First-principles data

formula & symmetry & method & states at the Fermi level [per eV per atom] \\
\hline
U$_{2}$Co$_{21}$B$_{6}$ & Fm-3m & DFT (r2SCAN) & 0.84 \\